Computed values

crystal; space group; case; method; remark; lowest q = 0 optical phonon frequency ν_opt (minus sign if imaginary) [cm^-1]
Cs2SrZnBr6; No. 87; -; PET-OMat-S+D3(BJ) (machine-learned potential); -; 22.31
CdZnSe2; No. 156; (0001)-plane biaxial strain: +0.5%; WC; -; 29.77
SrZnSn2O6; P4/mmm; -; r²SCAN; -; -206.3
Bi2IrMnO6; P4mm; -; MACE-MPA-0 (machine-learned potential); doubtful: it relaxed to a cell whose proportions differ from the given one's by over 8%; -114.1